polar Pca2₁ phase of Hf$_{0.5}$Zr$_{0.5}$O$_{2}$ with 3.12 cat.% Be and compensating vacancies on 1.56% of O sites, (111) epitaxial film, +2% biaxial strain, alloy modeled by one Zr$_{16}$Hf$_{15}$BeO$_{63}$ SQS / LDA (remark: not checked against measurements) / lattice constant a 5.222 Å / lattice constant b 5.044 Å / lattice constant c 5.057 Å
Ga–As bond cleavage in Ga(OH)$_{2}$(H$_{2}$O)-AsH$_{2}$ (a cluster model of GaAs) by H$_{3}$PO$_{4}$ in aqueous solution, 6 added explicit waters, c(etchant) = 1 mol/L, via initial addition of the new group to the metal / ωB97M-V/SMD//B3LYP-D4 (remark: this method missed its lab check; includes the metal's uptake of water; the metal may hold too few waters) / Gibbs energy of the reactant complex relative to the separated reactants (25 °C) -27.7 kJ/mol / Gibbs energy of the first transition state relative to the separated reactants (Ga-O forms, 25 °C) -9.4 kJ/mol / Gibbs energy of the first intermediate relative to the separated reactants (with the bond whole and a new group other than water on the metal, 25 °C) -50.3 kJ/mol / Gibbs energy of the second transition state relative to the separated reactants (H transfer, 25 °C) 30.9 kJ/mol / Gibbs energy of the second intermediate relative to the separated reactants (with the bond whole and a new group other than water on the metal, 25 °C) -15.4 kJ/mol
amorphous In-Ga-O with In:Ga = 1:2, In atom (bonded to 6 O; to 5 O without the defect; 3.58 Å from the defect) at interstitial H (charge -1; as a hydroxyl; nearest metals Ga at 2.3 Å, Ga at 2.5 Å, In at 2.7 Å, Ga at 2.9 Å and In at 3.1 Å) / HSE06 on r2SCAN geometries (remark: such values missed their lab check, which had only other elements; a learned potential made the glass; metals trap two of the electrons, and in HSE06 such forms are almost never as stable as charge +1) / quadrupole coupling C_Q of ¹¹⁵In -297 MHz
zinc-blende AlP, Ni incorporated on the Al sublattice (Ni$_\text{Al}$), using elemental reference phases for the atomic chemical potentials / r2SCAN with HSE06 band edges (remark: not checked against measurements) / formation energy with Fermi level in mid gap 2.46 eV / most stable charge with Fermi level in mid gap 0.00 e
amorphous multicomponent oxide with In, Ga and Zn cations in a mole ratio of 5:1:3, In atom (bonded to 5 O; 3.86 Å from the defect) at an O vacancy holding two H (charge +2; as one H on metal and a hydroxyl; the missing O was bonded to 3 In and 1 Zn; nearest metals In at 2.0 Å, In at 2.5 Å, In at 2.6 Å, Zn at 2.6 Å and In at 3.6 Å) / HSE06 on r2SCAN geometries (remark: such values missed their lab check, which had only other elements; a learned potential made the glass) / quadrupole coupling C_Q of ¹¹⁵In 275 MHz
adsorbed H$_{2}$S on a bare monoclinic HfO$_{2}$ (001) surface, molecular adsorbate, areal density 0.95 nm⁻² / r2SCAN+rVV10 (remark: the surface is metastable, as it has a lower form; at best metastable, as a reacted form is lower in r2SCAN+rVV10) / net Bader charge on the adsorbate 0.05 e / vacuum level shift on adsorption -0.33 eV
*CH$_{3}$CCHC(CH$_{2}$)O → *CH$_{2}$CCHC(CH$_{2}$)O + *H over Mo(110) / harmonic transition-state theory on RPBE//rev-vdW-DF2 / log10 of the forward rate constant in s⁻¹ (200 °C) 8.2 / log10 of the forward rate constant in s⁻¹ (300 °C) 9.0 / log10 of the forward rate constant in s⁻¹ (400 °C) 9.6 / log10 of the backward rate constant in s⁻¹ (300 °C, per site at unit coverages) 7.2
monoclinic (P21/c) HfO2 with In on 6.25% of the cation sites and compensating vacancies on 1.56% of the O sites, stress-free, one quasi-random Hf30In2O63 cell / r2SCAN+rVV10 / effective coordination number of In 6.1 / mean bond length of In 2.168 Å / effective coordination number of Hf 6.7 / mean bond length of Hf 2.124 Å / effective coordination number of O 3.4 / mean bond length of O 2.127 Å
α-cristobalite SiO$_{2}$(101) surface with 4.9 single silanol groups per nm², B atom (in B2H5; bonded to 3 H and B, and to O of the surface) of the adsorbed product of the step O-H* + B2H6 → O-B2H5* + H2, areal coverage of 0.61 per square nanometer / r2SCAN ΔSCF on r2SCAN+rVV10 geometries (remark: its lab check passed, but had no case like this; the product may have lower forms) / core-level B 1s binding energy (from the vacuum level of the adsorbate-free surface, calibrated to one measured line) 197.64 eV
NbGa$_{3}$ (I4/mmm), relaxed using the r2SCAN functional / r2SCAN + Boltzmann transport with a constant mean free path (remark: this method missed its lab check; the bands' parts of the mean Hall coefficient nearly cancel, so unequal scattering could change even its sign) / ordinary weak-field Hall coefficient at 295 K (negative if electron-like) (field along a) -13.7 ×10⁻¹⁰ m³/C / ordinary weak-field Hall coefficient at 295 K (negative if electron-like) (field along c) 39.9 ×10⁻¹⁰ m³/C / ordinary weak-field Hall coefficient at 295 K (negative if electron-like) (averaged over directions) 4.14 ×10⁻¹⁰ m³/C
Mo_i within the layer of freestanding monolayer MoS$_{2}$ (2H phase) under a biaxial tensile strain of 2% / dielectric-dependent range-separated hybrid r2SCAN (remark: a charge is only barely stable; such values missed their lab check) / transition level above valence band (0/-1) 2.22 eV / transition level below conduction band (0/-1) 0.02 eV / transition level relative to the vacuum level (0/-1) -4.29 eV
Hf (P63/mmc), basal ⟨a⟩ edge dislocation, Burgers vector 1/3⟨11-20⟩, line along ⟨1-100⟩, glide plane (0001), dipole array with cores 27 Å apart / GGA-PBEsol (remark: not checked against measurements; includes a splitting whose width the cell sets) / core energy (core radius b) 0.304 eV/Å
unsupported (100) nanosheet comprising 2 cationic layers of orthorhombic Pca21-ZrO$_{2}$, polarization along c, fluorine substituted for oxygen 2:1 on both surfaces, 2 O replaced per surface per 26 Å² cell / one-shot HSE06 on r2SCAN+rVV10 orbitals and geometries (remark: not checked against measurements; the k-mesh can miss a band edge) / electron affinity (from the bulk band edge, mean of both faces) 4.75 eV
O vacancy with added H near the interface of amorphous Al2O3 on β-Ga2O3(-201), at a depth of 1.1 Å in amorphous Al$_{2}$O$_{3}$ from interface 1 / r²SCAN (remark: one site in one model; the passivant doesn't stay bonded at the defect; this method missed its lab check) / O-H bond length (charge state +3) 1.008 Å / harmonic O-H stretch wavenumber (charge state +3) 2909 cm-1 / anharmonic O-H stretch wavenumber (charge state +3) 2444 cm-1 / harmonic O-D stretch wavenumber (charge state +3) 2118 cm-1 / anharmonic O-D stretch wavenumber (charge state +3) 1883 cm-1
β-Ga2O3 (C2/m), Bi on Ga's site, in its lowest form at each charge / HSE06 (remark: not checked against measurements) / lowest principal value of the elastic dipole (positive if it expands the crystal) (charge 0) 17.4 eV / middle principal value of the elastic dipole (positive if it expands the crystal) (charge 0) 18.5 eV / highest principal value of the elastic dipole (positive if it expands the crystal) (charge 0) 22.5 eV
ZnEt2 adsorbed on amorphous InGaZnO4 with 6.9 OH per nm², molecular adsorbate, areal density 0.43 nm⁻² / r2SCAN+rVV10 (remark: not checked against measurements; one small patch, and a learned potential made the glass; the surface is metastable, as it has a lower form) / adsorption energy (negative if bound) -1.29 eV
H⁺ loss from the rearranged gas-phase O$_{2}$CH⁺ ion to give CO$_{2}$, parent molecule: the neutral radical of the formato ligand / ωB97M-V//ωB97X-D3(BJ) (remark: not checked against measurements) / dissociation energy at 0 K 5.46 eV
Ti(C2H4)F3 adsorbed on Al-terminated γ-TiAl(110) / rev-vdW-DF2 / longest Ti-F bond length within the adsorbate 2.05 Å
gas-phase dissociation SeHMe → SeH + CH3 / ωB97M-V//ωB97X-D3(BJ) (remark: not checked against measurements) / bond dissociation energy at 0 K 2.62 eV
YNiSi$_{3}$ (Cmmm), relaxed using the r2SCAN functional, a the shortest axis and b the longest / LAK / ballistic conductance per area (across the (111) plane) 0.419 ×10¹⁵ S/m²
diamond cubic Si (Fd$\bar{3}$m), F at a substitutional site (F$_\text{Si}$), charge state +1, F relaxed off-center / GGA-PBEsol (remark: from a small supercell, whose images affect the defect strongly; rough, as an atom is too loosely held to be harmonic) / on-site force constant of F (softest direction) 1.1 eV/Å² / on-site force constant of F (intermediate direction) 1.1 eV/Å² / on-site force constant of F (stiffest direction) 17.9 eV/Å²
m-HfO$_{2}$(001) with TiN(111) top and bottom electrodes, model's 7 Ti atoms bonded to three N, one Hf and one O in the electrode in a stack / PBEsol on r2SCAN geometries (remark: atoms' shifts narrowly missed their lab check; one small model of the interface) / mean initial-state Ti 2p binding-energy shift (relative to the mean line inside the electrode) -0.64 eV / lowest initial-state Ti 2p binding-energy shift (relative to the mean line inside the electrode) -0.78 eV / highest initial-state Ti 2p binding-energy shift (relative to the mean line inside the electrode) -0.53 eV
Ca$_{2}$N (R$\bar{3}$m), relaxed using the r2SCAN functional / LAK (remark: without dispersion, so weakly bound layers or chains may lie too far apart) / mean Fermi velocity 5.50 ×10⁵ m/s
MgO (Fm$\bar{3}$m), P incorporated on the O sublattice (P$_\text{O}$), N↑ − N↓ equivalent to 0 μB at q = +5 and 1 μB at q = +4 / DD-r2SCAN (remark: it has rearranged away from the named sites; one charge is never the lowest (negative U); an unsure charge correction) / transition level above valence band (+5/+4) 3.16 eV / transition level below conduction band (+5/+4) 5.46 eV
gas-phase reaction [Ag(NEt2)]2 → 2 Ag(NEt2) / CCSD(T)//PBE0-D3(BJ) (remark: not checked against measurements) / dissociation enthalpy at 298 K 208.9 kJ/mol
clean Ge(001) 2×1, reaction GeCl2(g) → GeCl2* (addition to dangling bonds; the Ge atom bridges the two sites) at the two atoms of one dimer (bare Ge and bare Ge), in-plane supercell area 2.56 nm² / RPBE//r2SCAN+rVV10 (remark: not checked against measurements) / reaction energy (from the separated reactants to the product) -0.41 eV
AlAs (F-43m), Ge on Al's site at the intrinsic stacking fault on (111), charge +1 / PBEsol on r2SCAN geometries (remark: not checked against measurements) / segregation energy (on the site nearest the fault plane, negative if bound, from the side of the polar fault on which the guest's energy is lower) 0.040 eV / segregation energy (on the lowest site near the fault, negative if bound, from the side of the polar fault on which the guest's energy is lower) 0.016 eV
pseudomorphically strained V thin film on an adsorbate-free TaC(100) substrate, 2 atomic layers / r2SCAN+rVV10 / work function 3.84 eV / shortest distance from the first layer to substrate C 1.99 Å / Bader charge per atom of the first layer 0.32 e / magnitude of the top layer's Hirshfeld spin moment per atom 0.99 μB / top layer's d-band centre relative to the Fermi level 0.75 eV
elementary step Ta(NH$_{3}$)F* → Ta(NH$_{2}$)(HF)* on the N termination of ε-TaN(10$\bar{1}$1) / harmonic transition-state theory on r2SCAN+rVV10//rev-vdW-DF2 (remark: the same calculation in rev-vdW-DF2 missed its lab check on barriers) / log10 of the forward rate constant in s⁻¹ (200 °C) -8.1 / log10 of the forward rate constant in s⁻¹ (300 °C) -4.2 / log10 of the forward rate constant in s⁻¹ (400 °C) -1.5 / log10 of the backward rate constant in s⁻¹ (300 °C) 9.2
TiSi2 (Cmcm), randomly placed Si atoms on Ti sites, 12.1 per 100 lattice sites, or 36% of the Ti sites / GGA-PBEsol (remark: the lattice partly rebuilt itself on relaxing; not fully relaxed) / density 3.67 g/cm³ / volume change from the perfect crystal with as many sites (uncertain by 0.5 points or more) 4.9 %
Ga in place of one Si atom in the top plane of the Ru/Si-terminated CsCl-type RuSi(110) surface / r2SCAN+rVV10 on rescaled rev-vdW-DF2 geometries (remark: the same calculation in rev-vdW-DF2 missed its lab check on pure metals) / substitution energy (Ga taken from gaseous GaH3 minus 3/2 H2, Si returned to solid Si) -1.61 eV / segregation energy (from the like site 4.2 Å deep, negative if this site is favored) -0.44 eV
otherwise clean GaN(10$\bar{1}$0) surface, reaction Zn(C2H5)2(g) + NH2* → NH(ZnC2H5)* + C2H6(g) (exchange with a surface group; the two bonds swap partners) at a surface Ga atom, H bonded to a neighbouring N, A = 1.32 nm² per cell / RPBE//r2SCAN+rVV10 (remark: not checked against measurements) / adsorption energy before reaction (negative if bound) 0.44 eV / reaction energy (from the separated reactants to the separated products) -0.76 eV / reaction energy (from the separated reactants to the adsorbed products, before desorption) -0.55 eV / desorption energy of the gaseous product -0.21 eV